Calculated properties

According to LAK on r2SCAN geometries, an O atom (bonded to 1 Ga and 3 Zn; 3.41 Å from the defect) at interstitial H (charge -1; as a hydroxyl; nearest metals Zn at 2.5 Å, Zn at 2.5 Å, Ga at 2.7 Å, In at 2.9 Å and Ga at 3.0 Å) in amorphous InGaZnO4 (remark: such values missed their lab check; a learned potential made the glass; it may ionize in a larger cell; metals trap two of the electrons, and in HSE06 such forms are almost never as stable as charge +1) has a C_Q(¹⁷O) of -1.97 MHz.